DFT results

| compound | space group | system | method | surface energy σ [J/m²] |
|---|---|---|---|---|
| GaCuHf2 | Fm-3m | (110) surface plane, 9.2 Å thick film | r²SCAN | 1.8 |